With DFT-PBEsol, we obtain for AgRhCuSi in F-43m, cubic a calculated band gap of 0.00 eV.

With DD-PBE0, we obtain for Na3WO3F3 in R3, rhombohedral (+2.4% uniaxial strain along [0001]) a calculated band gap of 8.59 eV.

Calculations on HfSiC2 in P6_3mc, hexagonal with DD-r2SCANH yield a calculated band gap of 1.82 eV.

With RS-DDH, we obtain for Li3PSe3S in Cm, monoclinic a calculated band gap of 3.69 eV.